Simulation summary

GLLB-SC predicts that Ag₂Ga₂SeS₃ [No. 5] has a theoretical Eg (GLLB-SC) of 2.00 eV.

HSE gives thortveitite-type dicalcium diarsenate a theoretical bandgap of 5.76 eV.

G0W0 from r2SCAN predicts that MgBe₂Se₃ [No. 36] (against: water) has a one-shot GW band gap of 5.19 eV.

r²SCAN gives a neutral missing O atom (v(O)) in NaNbO₃ (sodium metaniobate) [No. 33] a change in net spin moment caused by a single vacancy of 0.00 μB.

r²SCAN predicts that La₅Pd₂Sb [No. 140] has a volume of 29.8 Å^3/atom.

r2SCAN+rVV10 predicts that the (10-1) surface of La6As5Te [C2/m] has a work function Φ of 3.20 eV.

r2SCAN+rVV10 gives Y3Ni6Zn2 [Im-3m] a magnetic moment of 0.00 μB/atom.

r²SCAN predicts that the (21̄1̄6) face of ZnTiF₆ (zinc fluorotitanate) [No. 148] has a surface energy γ of 0.48 J m-2.

r2SCAN+rVV10 predicts that CuNiS₂ [No. 36] has a magnetic moment of 0.00 μB/atom.

r2SCAN+rVV10 predicts that the (401̄) face of Ga₃SbTe₃ [No. 8] (remark: may be polar) has a surface energy γ of 0.55 J m-2.

r²SCAN gives the (101̄7) face of AuTi₅N₄ [No. 166] a surface energy γ of 1.68 J m-2.

HSE predicts that LaScSe3 [Pnma] has an E_f of -2.10 eV atom⁻¹.

r²SCAN gives ScSeS [No. 2] an E_f of -1.70 eV atom⁻¹.

r2SCAN+rVV10 predicts that the (100) face of AgSbTe [No. 62] has a work function Φ of 4.51 eV.

r2SCAN+U gives Li12Fe4SbO3(HPO4)3(PO4)4(OH) [P1] a density ρ of 3.28 g/cc and a ΔE vs. competing phases of 69 meV/atom.

r²SCAN predicts that the (101) face of PtCuAl₄ [No. 123] has a work function Φ of 4.21 eV.